With r2SCAN+rVV10, we obtain for the (0001) surface of Tl₂S (P3̄m1) a surface energy of 0.18 J/m2.